Simulation summary

We ran DD-PBE0 on HSE06 geometries on the Mg-S pair (MgSi–SO) in alpha-quartz SiO2 (charge +1, spin 1/2, about C1 symmetry, nucleus: Si with 3 O at 1.59 to 1.61 Å and 1 S at 2.32 Å, 2.32 Å from the atom with the most spin) (remark: this charge is never the stable one; the isotropic part lacks core polarization) and found that its Fermi-contact hyperfine coupling a for silicon-29 is 18.0 MHz and its anisotropic HF interaction constant b for ²⁹Si (defined by A∥ = a + 2b) is -0.88 MHz.

We ran transition-state theory on rev-vdW-DF2//r²SCAN+rVV10 on the reaction O-H* + NiCp2 → O-Ni(C5H5)* + CpH (first ligand exchange) on hydroxylated monoclinic HfO2(-111), with 2.3 terminal OH and 2.3 bridging OH per nm² (1.31 nm² cell) (remark: r2SCAN+rVV10 missed its lab check on barriers; a higher saddle may lie on the way; a spin crossing wasn't calculated; the saddle may be that of another motion) and found that its log10(k/s⁻¹) from an intermediate at 100 °C is 1.3, its log10(k/s⁻¹) from an intermediate at 200 °C is 4.0, its log10(k/s⁻¹) from an intermediate at 300 °C is 5.7 and its log10(k/s⁻¹) from an intermediate at 400 °C is 6.9.